DFT results

Compound, Case, Theory, Remark, Initial-state O 1s binding-energy shift (relative to its element's mean in the defect-free film) [eV], Initial-state O 1s binding-energy shift (relative to the same atom without the defect) [eV]
glassy InGaZnO4, "O atom (bonded to 1 In, 1 Ga and 2 Zn; 3.97 Å from the defect) at an O vacancy (charge +2; the missing O was bonded to 2 Ga and 1 Zn; nearest metals Ga at 2.1 Å, Zn at 2.2 Å, Ga at 2.6 Å, Zn at 3.0 Å and In at 3.2 Å)", r2SCAN meta-GGA, "not checked against measurements; a learned potential made the glass; without the cell's charged background, about 0.2 eV higher per unit of positive charge; with the core hole its sign may differ", -0.04, 0.05